DFT results

## As3In6PSb2 (space group #1)
r2SCAN+rVV10 results
V/N: 29.6 A^3/atom

## Al2Sc (space group #191)
r2SCAN results
V/N: 18.2 A^3/atom

## Cd2TiO4 (space group Fd-3m)
HSE06 results
computed minimum direct band gap: 3.93 eV

## lead sesquioxide (space group #14)
HSE06 results
formation energy: -0.87 eV/atom
observed: formation enthalpy -491.7 kJ/mol (298 K)